Simulation summary

Al7P4As3 (R3m) / r2SCAN / electron band mass: 0.32 m₀
Mn4ZrHf (F-43m, #216), -1% uniaxial strain parallel to [110] / AM05 / density of states N(E) averaged over approximately EF ± 0.2 eV: 1.097 states/eV per atom / degree of spin polarisation around EF: 36.39 % / maximum local spin moment: 0.853 μB
Cd2CaCs2S4 (C2/m, #12), +1.2% uniaxial strain parallel to [100] / PBEsol / lowest optical phonon frequency at Γ (imaginary shown as negative): 41.16 cm⁻¹ / one-third of the trace of the high-frequency dielectric tensor: 4.802 / polarization-averaged long-wavelength refractive index: 2.191
Al7CdLa2 (P4mm, #99) / PET-OMAD-S (machine-learned potential) / polycrystalline shear modulus in the Voigt-Reuss-Hill approximation: 21.19 GPa / E_Hill: 57.39 GPa / C11: 84.62 GPa / C12: 57.04 GPa / C13: 51.38 GPa / C33: 101.8 GPa